Simulation summary

compound	space group	case	theory	work function [eV]
tetragonal MnFeAs	P4/nmm	(100) surface, ending in half a plane of MnFeAs over MnFeAs	r2SCAN	4.26